Simulation summary

With r²SCAN+rVV10, we obtain for TiZrN (space group C2/m, monoclinic) an atomic volume of 14.3 Å³/atom.